According to r²SCAN, Pr2GeAs (space group Cmcm) (face: (0 1 0)) has a surface energy of the lowest termination of (010) of 0.76 J/m² and a work function of the lowest termination of (010) of 3.48 eV.
At the r²SCAN level, Hf3CSb (space group Cmcm, #63) (face: (0 1 0)) shows a surface energy of the lowest termination of (010) of 0.75 J/m² and a work function of the lowest termination of (010) of 4.75 eV.
At the r²SCAN+rVV10 level, SrNiIn4 (space group Cmcm, #63) (face: (0 1 0)) shows a surface energy of the lowest termination of (010) of 0.79 J/m².
At the r²SCAN+rVV10 level, Ca3Pd2Ga9 (space group Immm, #71) (face: (0 1 0)) shows a surface energy of the lowest termination of (010) of 1.07 J/m² and a work function of the lowest termination of (010) of 2.88 eV.